DFT results

Crystal, Space group, System, Functional, Result
Co2 Fe4 Ni3, C2/m, -, PET-OMat-S (machine-learned potential), lowest optical phonon at the zone centre (negative if imaginary) 93.23 cm⁻¹
Ge1 Ni2 Pt2 Si1, P4mm, -, MACE-MPA-0 (machine-learned potential), lowest optical phonon at the zone centre (negative if imaginary) 71.18 cm⁻¹
Li1 Pd1 Pt1 Zn1, I4/mmm, -, GGA-PBEsol, lowest optical phonon at the zone centre (negative if imaginary) 91.40 cm⁻¹
Cu1 Ru8, I4/mmm, -, PET-OMat-S (machine-learned potential), lowest optical phonon at the zone centre (negative if imaginary) 130.1 cm⁻¹
Co2 Mn1 Se4, C2/m, -, SevenNet-l3i5 (machine-learned potential), lowest optical phonon at the zone centre (negative if imaginary) 89.24 cm⁻¹
LaAg5, F-43m, -, HSE06, lowest optical phonon at the zone centre (negative if imaginary) 56.01 cm⁻¹
Cs1 Ge1 H1, P21/m, -, PET-MAD-S 1.6 (machine-learned potential), lowest optical phonon at the zone centre (negative if imaginary) 47.51 cm⁻¹
Cd1 Hg1 S1 Se1, P3m1, -2.4% biaxial strain in the (0001) plane, MACE-MPA-0 (machine-learned potential), lowest optical phonon at the zone centre (negative if imaginary) 29.66 cm⁻¹
Nb4 Ni3 Rh1, Pmmm, -, PET-OMat-S (machine-learned potential), lowest optical phonon at the zone centre (negative if imaginary) 88.76 cm⁻¹
Cd1 Hg4 Se5, I-4, -, LDA, lowest optical phonon at the zone centre (negative if imaginary) 29.60 cm⁻¹
Au6 Mg1 Ta1, P4/mmm, -, r²SCAN, lowest optical phonon at the zone centre (negative if imaginary) 40.78 cm⁻¹
In1 Ti1 Zn1, P63/mmc, -, HSE06, lowest optical phonon at the zone centre (negative if imaginary) 49.57 cm⁻¹
Ge12 Si1 Sn3, R3m, -, GGA-PBEsol, lowest optical phonon at the zone centre (negative if imaginary) 27.63 cm⁻¹
Ag1 Ca2 Cu1 Mn1 O2 S2, I-4m2, -, PET-OMat-S (machine-learned potential), lowest optical phonon at the zone centre (negative if imaginary) -83.11 cm⁻¹
Hf3 Sn2, P4/mbm, -, optB88-vdW, lowest optical phonon at the zone centre (negative if imaginary) 48.15 cm⁻¹
Be1 Se5 Zn4, I-4, -, PET-OMAD-S (machine-learned potential), lowest optical phonon at the zone centre (negative if imaginary) 78.65 cm⁻¹
Hg1 Mg1 Sn2 Te4, P2/m, -, PET-MAD-S 1.6 (machine-learned potential), lowest optical phonon at the zone centre (negative if imaginary) 31.23 cm⁻¹
Fe3 Ga3 Hf1 Rh3 Ti2, Imm2, -, PET-OMat-S (machine-learned potential), lowest optical phonon at the zone centre (negative if imaginary) 113.8 cm⁻¹
Au1 Ga1 Te2, I-42d, -, LDA, lowest optical phonon at the zone centre (negative if imaginary) 14.05 cm⁻¹
Hf1 N2 O8 Sr1, P-3, -, GGA-PBEsol, lowest optical phonon at the zone centre (negative if imaginary) 54.58 cm⁻¹; onset of strong absorption (10 per μm) 4.091 eV; reflectance at 589 nm 11.31 %; refractive index at 589 nm 2.014; extinction coefficient at 589 nm 0.000; refractive index at 193 nm 1.811
O3 Sb1 Sr1, C2/m, -, SevenNet-l3i5 (machine-learned potential), lowest optical phonon at the zone centre (negative if imaginary) 70.59 cm⁻¹
Bi1 In1 S3, R3m, -, rVV10, lowest optical phonon at the zone centre (negative if imaginary) 42.53 cm⁻¹
C4H11NO2Te, Pmn21, -, r2SCAN+D3(BJ), lowest optical phonon at the zone centre (negative if imaginary) 28.90 cm⁻¹
B1 TaC, -, +1.6% biaxial strain in the (001) plane, MACE-MPA-0 (machine-learned potential), lowest optical phonon at the zone centre (negative if imaginary) 391.3 cm⁻¹